Computed values

When monoclinic YLuTa₂O₈ (#5) is calculated with HSE, the average bond length from Y to its 8 closest atoms is 2.354 Å and the average bond length from Lu to its 8 closest atoms is 2.337 Å.